r2SCAN+rVV10 gives O replacing N at the 180° (21-30) DW in wurtzite-phase AlN (an IDB* with a kink every 2½ cells, whose step moves those kinks, at +2% biaxial strain across the polar axis, charge +1, one defect per 82 Å² of wall) a min. O bond length (most stable DW site) of 1.95 Å, a net atomic charge of O from Bader analysis, most stable site at the DW of -1.79 e, a shortest O bond length in the preferred domain of 1.96 Å and a net Bader charge of O in the lower-energy domain of -1.80 e.